Calculated properties

Cu2WS4(001) [I-42m] covered by Cs2ZrCl6(100) [Fm-3m]
functional: r2SCAN+rVV10 with HSE06 band edges
valence offset (film less substrate): -0.689 eV
conduction offset (film less substrate): 1.93 eV

BaSnO3(110) [Pm-3m] covered by MgTe2O5(001) [Pbcn]
functional: r2SCAN+rVV10 with HSE06 band edges
valence offset (film less substrate): 1.23 eV
conduction offset (film less substrate): 1.92 eV

Al2O3(01-12) [R-3c] covered by MgTe2(100) [Pa-3]
functional: r2SCAN+rVV10 with HSE06 band edges
valence offset (film less substrate): 4.02 eV
conduction offset (film less substrate): -2.43 eV

Ga2O3(100) [C2/m] covered by ZnGa2Te4(100) [I-4]
functional: r2SCAN+rVV10 with HSE06 band edges
valence offset (film less substrate): 2.10 eV
conduction offset (film less substrate): -0.529 eV